At the r2SCAN+rVV10 level, the etch step (*N)SiCl3 + HCl(g) + H2O(g) → *NH + H2O(g) + SiCl4(g) (HCl breaking the last Si-N back bond, with H2O as the proton's relay; once the site has reacted with 2 HCl) on β-phase Si3N4 (0001) surface functionalized with chlorine at 6.0 atoms/nm² and NH at 6.0 groups/nm² (1.50 nm² cell) (remark: this method missed its lab check on barriers; includes the strain of a crowded layer) shows an activation barrier (from the adsorbed state) of 1.45 eV, a transition-state energy (relative to the separated reactants) of 0.77 eV, a reverse barrier (from the adsorbed products) of 2.74 eV and an overall barrier (largest rise from any state to a later one, desorption included) of 1.45 eV. According to HSE06 hybrid DFT, Mg on Al's site next to Mg on Al's site in wurtzite AlN (P63mc) (charge 0, spin 1, about Cs symmetry, nucleus: N with 2 Al at 1.87 Å and 2 Mg at 2.02 to 2.19 Å, with the most spin) has an isotropic ¹⁴N hyperfine coupling a of 7.47 MHz, an axial ¹⁴N hyperfine coupling b (A∥ = a + 2b) of 16.5 MHz, a quadrupole coupling eQVzz/h of ¹⁴N of 5.92 MHz, a field-gradient asymmetry η of 0.16, a net spin on the atom (in its Voronoi cell) of 0.715 electrons and a net s spin on the atom (in its PAW sphere) of 0.015 electrons. According to HSE06 hybrid DFT, interstitial H in amorphous In-Si oxide (In:Si = 5:1) (155-atom sample no. 6, Fermi level at the conduction band minimum, against ½H2) (remark: a learned potential made the glass; not checked against measurements; includes a lasting rearrangement of the glass) has a formation energy at the most stable site (charge -1, as a hydroxyl beside two trapped electrons) of -0.44 eV. At the r2SCAN meta-GGA level, polar orthorhombic ZrO2 doped with 3.12% Mg (cation-site basis) with both compensating (1.56%) and uncompensated (3.12%) vacancies on the O sites (stress-free, one quasi-random Zr31MgO61 cell, uniform polarization reversal with oxygen crossing the cation planes, through Pbcm) (remark: not checked against measurements) shows a switching barrier of 132.0 meV per formula unit, an energy of the reversed state relative to the start, with the dopants left in place of 15.0 meV per formula unit and a spontaneous polarization (half the charge switched along c) of 67.3 μC/cm². At the RPBE//r2SCAN+rVV10 level, the ligand transfer F* + HCOOH → HCOO* + HF, which hands HCOO to a top La atom (originally bonded to 9 F) on LaF3 surface with (0001) orientation (1.33 nm² cell) (remark: not checked against measurements) shows an adsorption energy before reaction (negative if bound) of -0.35 eV, a reaction energy (from the separated reactants to the separated products) of 0.41 eV, a reaction energy (from the separated reactants to the adsorbed products, before desorption) of -0.01 eV and a desorption energy of the gaseous product of 0.42 eV. At the RPBE//rev-vdW-DF2 level, the reaction Rh(EtCp)(cod)* → Rh(cod)* + (EtCp)* on Rh(211) precovered with 1.1 (EtCp) per nm² (1.78 nm² cell, cod: 1,5-cyclooctadiene) (remark: the clean surface was searched harder than the layer) shows an energy of the transition state less that on the clean surface, both relative to the gas of 0.80 eV. According to r2SCAN+rVV10, silver replacing antimony in stibnite Sb2S3 (Pnma) (on the 4c site with 6 S neighbours at a mean 2.84 Å) has a distance from the Ag atom to its nearest neighbour, S (charge +2) of 2.41 Å, a displacement of the Ag atom from the lattice site (charge +2) of 0.89 Å, a distance from the Ag atom to its nearest neighbour, S (charge 0) of 2.60 Å, a displacement of the Ag atom from the lattice site (charge 0) of 0.94 Å, a distance from the Ag atom to its nearest neighbour, S (charge -1) of 2.48 Å and a displacement of the Ag atom from the lattice site (charge -1) of 0.76 Å. According to harmonic transition-state theory on optB88-vdW//rev-vdW-DF2, the reaction AlH3Cl(a) + Cu(a) → AlH2Cl(a) + CuH(a) on Al/Cu-terminated (101) θ-CuAl2 (remark: the same calculation in rev-vdW-DF2 missed its lab check on barriers; the saddle is only one stage's, and another may be higher; DFT didn't follow the whole path) has a log10 of the forward rate constant in s⁻¹ (200 °C, per site at unit coverages) of 10.4, a log10 of the forward rate constant in s⁻¹ (300 °C, per site at unit coverages) of 10.8, a log10 of the forward rate constant in s⁻¹ (400 °C, per site at unit coverages) of 11.1 and a log10 of the backward rate constant in s⁻¹ (300 °C, per site at unit coverages) of 9.0. According to r2SCAN meta-GGA, a Ga atom (bonded to 5 O; 2.62 Å from the defect) at an O vacancy (charge +2; the missing O was bonded to 2 In, 1 Ga and 1 Zn; nearest metals In at 2.4 Å, In at 2.5 Å, Ga at 2.6 Å, Zn at 2.9 Å and Zn at 3.0 Å) in amorphous In-Ga-Zn-O (In:Ga:Zn = 3:2:1) (remark: not checked against measurements; a learned potential made the glass; without the cell's charged background, about 0.2 eV higher per unit of positive charge; with the core hole its sign may differ) has an initial-state Ga 1s binding-energy shift (relative to its element's mean in the defect-free film) of -0.12 eV and an initial-state Ga 1s binding-energy shift (relative to the same atom without the defect) of -0.15 eV. According to r2SCAN on r2SCAN+rVV10 geometries, a C atom (in C2H5Al; bonded to 3 H and Al) of the adsorbed product of the step O-AlMe2* + O → O-AlMe(CH2)* + OH (earlier: AlMe3 monomer binds at O-H and loses Me as CH4) on hydroxylated α-Al2O3 (0001) facet with bridge-bonded OH at a surface concentration of 15.3/nm² (coverage 0.73 per nm²) (remark: the product may have lower forms) has a Bader charge of C (ground state) of -0.68 e, a Bader charge of C (with the core hole, counting its charge) of -1.35 e and an adsorbate's gain of Bader electrons with the core hole (which overstates the charge transfer) of 0.12. According to r2SCAN meta-GGA, hydrogen interstitial near the heterointerface of an amorphous Al2O3 film on amorphous SiO2 (4.3 Å into the amorphous SiO2 from interface 2, bonded to 1 O at charge +1, bonded to 1 Si at charge -1) (remark: one site in one model; its rebonding leaves an atom further out short of a bond; the H stays a proton, with its electrons on the stack's own atoms; its depth differs with its charge; the same calculation in HSE06 missed its lab check) has an effective correlation energy U (charge 0) of -1.15 eV. According to transition-state theory on RPBE with PBEsol's prefactor, an adsorbed Mg monomer at a type-B step (triangular microfacet) on Pt(111) (remark: the same calculation in r2SCAN+rVV10 missed its lab check on barriers; the program warned about an electronic state) has a rate per path of descending the step by a hop (25 °C) of 200000 s⁻¹, a rate per path of descending the step by a hop (100 °C) of 5.7e+06 s⁻¹, a rate per path of descending the step by a hop (250 °C) of 2.5e+08 s⁻¹ and a rate per path of descending the step by a hop (400 °C) of 2.1e+09 s⁻¹. At the r2SCAN meta-GGA level, the Σ11 (332)[1-10] symmetric tilt grain boundary in rock-salt HfN (remark: may depend on the cell's size) shows a radius of the largest interstitial hole, to the nearest nucleus of 2.31 Å. According to harmonic transition-state theory on RPBE//rev-vdW-DF2, the SiH3N(CH3)2* → SiH2N(CH3)2* + H* reaction on tmm-precovered (2.1 tmm/nm²) RuSi(110) of CsCl type with Ru/Si termination (0.97 nm² cell, tmm: trimethylenemethane) (remark: an adsorbed state may be short-lived; it may split as it lands; may be too fast, as any rise to the separated fragments isn't counted) has a log10 of the forward rate constant in s⁻¹ (200 °C) of 9.9, a log10 of the forward rate constant in s⁻¹ (300 °C) of 10.5 and a log10 of the forward rate constant in s⁻¹ (400 °C) of 11.0. At the HSE06 on r2SCAN geometries level, an O atom (bonded to 2 In and 1 Zn; 2.96 Å from the defect) at an O vacancy holding one H (charge +1; as H on metal; the missing O was bonded to 3 In and 1 Zn; nearest metals In at 2.1 Å, In at 2.2 Å, Zn at 2.6 Å, In at 2.7 Å and Zn at 2.9 Å) in amorphous In-Ga-Zn-O (In:Ga:Zn = 3:1:1) (remark: such values missed their lab check; a learned potential made the glass) shows a quadrupole coupling C_Q of ¹⁷O of 4.67 MHz. According to r2SCAN meta-GGA, the vacancy-scandium pair (V_Ca–Sc_Ca) in α-CaF2 (in the lowest form on its migration path) (remark: not checked against measurements) has a relaxation volume (charge -1, Fermi level at the valence band top) of 1.4 Å³ and a relaxation volume (charge -1, Fermi level at the conduction band bottom) of -9.3 Å³. At the r2SCAN meta-GGA level, interstitial H in amorphous In-Ge oxide (In:Ge = 5:1) (charge -1, with H bonded to In at 1.89 Å, In at 2.00 Å, and 2.72 Å from the nearest O) (remark: a learned potential made the glass; this method's wavenumbers just missed their lab check) shows a highest harmonic wavenumber of H of 1361 cm-1 and a Bader charge of H of -0.46 e. At the collision-limit rate theory on ωB97M-V//ωB97X-D3(BJ) level, the gas-phase protolysis Al(CH3)2Cl + CH3SH → Al(CH3S)(CH3)2 + HCl (remark: this method missed its lab check on rates; no saddle was found, and the real rate may be far lower) shows a log10 of an upper bound on the reaction probability per collision (100 °C, high-pressure limit) of -9.7, a log10 of an upper bound on the reaction probability per collision (200 °C, high-pressure limit) of -7.9, a log10 of an upper bound on the reaction probability per collision (300 °C, high-pressure limit) of -6.7 and a log10 of an upper bound on the reaction probability per collision (400 °C, high-pressure limit) of -5.9. At the r2SCAN meta-GGA level, Zn2SnO4 (P4122) with Ce on 12.5% of the Zn sites (3.1×10²¹ cm⁻³) (periodic array of neutral dopants, site beside 4 O, at the undoped r2SCAN lattice, site symmetry 2) (remark: not checked against measurements) shows a mean nearest-neighbor distance of Ce of 2.190 Å, a shortest nearest-neighbor distance of Ce of 2.171 Å, a longest nearest-neighbor distance of Ce of 2.209 Å, a displacement of Ce from the lattice site of 0.03 Å, a magnetic moment per dopant of 1.03 μB and a mean nearest-neighbor distance of the replaced atom in the undoped host of 1.994 Å. At the optB88-vdW//rev-vdW-DF2 level, SiH3N(CH3)2 adsorbed on Si-terminated CoSi2(111) precovered with 3.4 (EtCp) per nm² (1.49 nm² cell) (remark: the same calculation in rev-vdW-DF2 missed its lab check on clean surfaces; the layer has a lower arrangement that the search missed) shows an adsorption energy (negative if bound) of -0.56 eV. According to PBE0-D3(BJ)/SMD//B3LYP-D4, the reaction Si(SiH3)F2-SiH3 + OH⁻ (Si-Si cleavage, aqueous, Si cluster model) (2 further explicit waters, etchant at 1 mol/L, associative path) (remark: this method missed its lab check) has a Gibbs energy of the reactant complex relative to the separated reactants (25 °C) of 38.0 kJ/mol, a Gibbs energy of the first intermediate relative to the separated reactants (adduct, 25 °C) of -59.9 kJ/mol, a Gibbs energy of the second transition state relative to the separated reactants (Si-Si breaks, 25 °C) of -20.2 kJ/mol, a Gibbs energy of the second intermediate relative to the separated reactants (with the bond broken and a new group on the center, 25 °C) of -31.3 kJ/mol, a Gibbs energy of the third transition state relative to the separated reactants (H transfer, 25 °C) of -30.0 kJ/mol and a Gibbs energy of the product complex relative to the separated reactants (25 °C) of -152.6 kJ/mol. According to transition-state theory on RPBE//r2SCAN+rVV10, the etch step (*Ge)2(*GeH)Ge(OH) + H2O(g) + H2O(g) → (*Ge)2Ge(OH)2 + *GeH2 + H2O(g) (H2O breaking the Ge-Ge dimer bond, with a second H2O as the proton's relay) on Ge(100)-(2×1):H with one H per dimer atom (1.28 nm² cell) (remark: r2SCAN+rVV10 missed its lab check on barriers) has a log10 of the rate constant of crossing the barrier in s⁻¹ (from the adsorbed state, 25 °C) of -9.9. At the r2SCAN meta-GGA level, a Ga dangling bond (backed by two As and one O) with added Br near the interface of Al2O3 on cation-terminated In0.5Ga0.5As(001) (0.4 Å into the In0.5Ga0.5As from interface 1, the upper cation-terminated (001) face of In0.5Ga0.5As against Al2O3) (remark: one site in one model; the site was built around H, so may be tight; a lower structure may be missing; not checked against measurements) shows a binding energy (positive if bound) relative to a free Br atom (charge 0 before and after) of 3.52 eV, a binding energy (positive if bound) relative to a free Br atom (Fermi level at the VBM of In0.5Ga0.5As) of 2.96 eV, a binding energy (positive if bound) relative to a free Br atom (Fermi level at mid-gap of In0.5Ga0.5As) of 3.06 eV and a binding energy (positive if bound) relative to a free Br atom (Fermi level at the CBM of In0.5Ga0.5As) of 3.15 eV. According to BEEF-vdW on rev-vdW-DF2 geometries, an ordered monolayer of the carboxylic acid C3H6O2 (R-COOH → RCOO* + H*, R = ethyl, H* on a surface anion) on bare wurtzite ZnO(10-10) (remark: this kind of calculation missed its lab check) has a packing density with the lowest energy per molecule (out of 2.98, 3.98 and 4.47) of 2.98 molecules/nm².